Computed values

Crystal	Symmetry	System	Functional	Result
GaCrTaO6	P42nm	(110) surface, ending in 3 O over Ga2Cr2Ta2O6, from the bulk band edges	r²SCAN	ionization energy 6.7 eV
(110)-oriented CsCl-type YIn surface	-	top layer YIn, then YIn	r²SCAN	outer atoms move out from slab middle (Y) 0.08 Å; outer atoms move out from slab middle (In) 0.08 Å